[PBE] TaNb3P4 (Pm): density of states within about 0.2 eV of the Fermi level = 0.693 states/eV per atom
[PW91] Pt2Pd (P-3m1): density of states within about 0.2 eV of the Fermi level = 1.884 states/eV per atom, mean Fermi velocity = 3.354 10⁵ m/s
[PBEsol] Mn3Co3GaSi (P4mm): density of states within about 0.2 eV of the Fermi level = 0.816 states/eV per atom, spin polarisation near the Fermi level = -6.91 %, largest spin moment on one atom = 1.950 μB
[r2SCAN] fcc titanium: density of states within about 0.2 eV of the Fermi level = 1.558 states/eV per atom, mean Fermi velocity = 3.496 10⁵ m/s
[PBEsol] SnSi3Ge4 (R3m), -3.6% biaxial strain in the (10-10) plane, other dimensions held: density of states within about 0.2 eV of the Fermi level = 0.075 states/eV per atom, energy relative to the unstrained cell = 34.88 meV/atom, mean in-plane stress, positive in tension = -7.056 GPa
[PBE+SOC] Ta2AsP (Imm2), -2.25% biaxial strain in the (001) plane: density of states within about 0.2 eV of the Fermi level = 0.122 states/eV per atom
[PBEsol] Ag2CuSn (P2_1/m): density of states within about 0.2 eV of the Fermi level = 0.247 states/eV per atom
[PBE] GaAlNAs (P3m1): density of states within about 0.2 eV of the Fermi level = 0.100 states/eV per atom
[r2SCAN] ReSSe (R3m): density of states within about 0.2 eV of the Fermi level = 0.670 states/eV per atom, mean Fermi velocity = 3.634 10⁵ m/s
[PBEsol] tantalum(III) nitride (P6_3mc): density of states within about 0.2 eV of the Fermi level = 0.215 states/eV per atom
[PBE] Ti4AlSiC2 (Pm): density of states within about 0.2 eV of the Fermi level = 0.434 states/eV per atom
[r2SCAN] Sr2Au2SiGe (Pmm2): density of states within about 0.2 eV of the Fermi level = 0.484 states/eV per atom